Computed values

RhPdGe2 (space group Pmc21) | r²SCAN | bulk elastic modulus: 154 GPa